DFT results

formula & space group & method & result \\
\hline
ordered Cd$_{0.5}$Zn$_{0.5}$Se$_{0.5}$Te$_{0.5}$ & R3m & PET-OMAD-S (machine-learned potential) & shear modulus (Hill average) 18.33 GPa; Young's modulus (Hill average) 48.96 GPa; elastic constant C11 79.73 GPa; elastic constant C12 37.53 GPa; elastic constant C13 31.34 GPa; elastic constant C33 86.04 GPa \\
AuInSn2 & P4/mmm & PET-OMat-S (machine-learned potential) & shear modulus (Hill average) 12.38 GPa; Young's modulus (Hill average) 34.49 GPa; elastic constant C11 65.75 GPa; elastic constant C12 46.64 GPa; elastic constant C13 47.22 GPa; elastic constant C33 71.58 GPa \\
CdCN$_{2}$ & R$\bar{3}$m & r2SCAN & shear modulus (Hill average) 23.51 GPa; Young's modulus (Hill average) 65.36 GPa; highest zone-centre vibration of the computed cell 2076 cm⁻¹; Poisson's ratio (Hill average) 0.390; longitudinal speed of sound in a polycrystal 5.240 km/s; transverse speed of sound in a polycrystal 2.223 km/s \\
AgKRb$_{4}$Te$_{2}$H$_{2}$ & I4/mmm & PET-MAD-S 1.6 (machine-learned potential) & shear modulus (Hill average) 9.10 GPa; Young's modulus (Hill average) 23.48 GPa; highest zone-centre vibration of the computed cell 1342 cm⁻¹; Poisson's ratio (Hill average) 0.290; longitudinal speed of sound in a polycrystal 2.787 km/s; transverse speed of sound in a polycrystal 1.516 km/s \\
β-SrCN2 & R-3m & PET-OMAD-S (machine-learned potential) & shear modulus (Hill average) 14.19 GPa; Young's modulus (Hill average) 39.45 GPa; elastic constant C11 83.81 GPa; elastic constant C12 34.12 GPa; elastic constant C13 46.65 GPa; elastic constant C33 139.9 GPa \\
ordered Hf$_{0.5}$Ti$_{0.5}$In$_{0.5}$Al$_{0.5}$ & P4mm & PET-OMat-S (machine-learned potential) & shear modulus (Hill average) 53.91 GPa; Young's modulus (Hill average) 136.9 GPa; elastic constant C11 178.0 GPa; elastic constant C12 60.57 GPa; elastic constant C13 64.27 GPa; elastic constant C33 158.8 GPa \\
Zn$_{5}$CdSTe$_{5}$ & Cm & PET-OMAD-S (machine-learned potential) & shear modulus (Hill average) 21.79 GPa; Young's modulus (Hill average) 57.01 GPa; highest zone-centre vibration of the computed cell 289.3 cm⁻¹; Poisson's ratio (Hill average) 0.308; longitudinal speed of sound in a polycrystal 3.743 km/s; transverse speed of sound in a polycrystal 1.971 km/s \\
ordered Sn$_{0.5}$Ge$_{0.5}$Se$_{0.5}$Te$_{0.5}$ & P2$_{1}$/m & LDA & shear modulus (Hill average) 20.17 GPa; Young's modulus (Hill average) 50.76 GPa; Poisson's ratio (Hill average) 0.258 \\